Calculated properties

r2SCAN meta-GGA gives an antimony-for-silicon substitution (next to 4 Al, 2 In and 3 Mg) in MgInAl2Si2 (Pmn21, no. 31) (substituted fraction x = 1/8) (remark: doubtful: it includes the strain energy of another functional's geometry) a substitutional energy of 0.1 eV.
MACE-MPA-0 (machine-learned potential) gives a cadmium-for-copper substitution (next to 3 Ag and 8 Al) in CoAgCu2Al6 (P3m1, no. 156) (substituted fraction x = 1/6) a substitutional energy of 1.7 eV.
r2SCAN meta-GGA gives a zinc-for-gallium substitution in GaAlPAs (Pmm2, no. 25) (substituted fraction x = 1/8) a substitutional energy of 1.0 eV.
DFT (PBE) gives a zirconium-for-indium substitution in ScInAlN3 (P3m1, no. 156) (substituted fraction x = 1/4) (remark: doubtful: it includes the strain energy of another functional's geometry) a substitutional energy of -3.6 eV.
SevenNet-l3i5+D3(BJ) (machine-learned potential) predicts that a germanium-for-boron substitution (site 3 of 3) in Al2B3P5 (Cm, no. 8) (substituted fraction x = 1/9) has a substitutional energy of 0.2 eV.
MACE-MPA-0 (machine-learned potential) gives As substituting for Se (site 2 of 2) in Cd3SeTe2 (P3m1) (1 in 6) a substitutional energy of 1.2 eV.
DFT-LDA predicts that Si substituting for Ga (site 2 of 2) in In3Ga2Al3N8 (P3m1) (1 in 6) (remark: doubtful: it includes the strain energy of another functional's geometry) has a substitutional energy of -0.5 eV.
rVV10 predicts that a rhenium-for-molybdenum substitution in WMoS2Te2 (P-6m2, no. 187) (1 in every 4, with -1.6% equibiaxial strain parallel to (0001) in the ordered crystal's frame) has a substitutional energy of 1.7 eV.
PET-OMat-S (machine-learned potential) gives Ge substituting for Bi in half-Heusler MgCuBi (F-43m) (1 in 8) a substitutional energy of 0.0 eV.
r2SCAN meta-GGA gives a lead-for-titanium substitution (site 2 of 2) in ordered Zr0.2Ti0.8N (C2/m, no. 12) (substituted fraction x = 1/12) a substitutional energy of 8.5 eV.
PBE+D3(BJ) gives a cadmium-for-copper substitution in Au3Cu (P4/mmm, no. 123) (substituted fraction x = 1/8) (remark: doubtful: it includes the strain energy of another functional's geometry) a substitutional energy of 0.0 eV.
rev-vdW-DF2 gives an arsenic-for-tellurium substitution (site 3 of 7) in ordered MoSe0.25Te1.75 (P3m1, no. 156) (substituted fraction x = 1/21) a substitutional energy of 0.6 eV.
optB88-vdW gives a phosphorus-for-germanium substitution (next to 3 Ge and 1 Si) in ordered Si0.5Ge0.5 (Imm2, no. 44) (biaxial ε∥ = -1% in (001) ∥ {10-10}_hex of the parent lattice, 1 of every 16) (remark: doubtful: it includes the strain energy of another functional's geometry) a substitutional energy of 0.2 eV.
r2SCAN meta-GGA predicts that an yttrium-for-magnesium substitution in MgZn2O3 (I-4m2, no. 119) (doped at 1 in 5, biaxially strained by -2.4% in the (001) plane) has a substitutional energy of -0.2 eV.
PET-OMAD-S (machine-learned potential) gives a sulfur-for-selenium substitution (site 2 of 3) in PtSeTe (Cm, no. 8) (substituted fraction x = 1/9) a substitutional energy of 0.1 eV.
r2SCAN meta-GGA predicts that Cl substituting for O in CsO (Immm) (1 in 16) has a substitutional energy of -0.4 eV.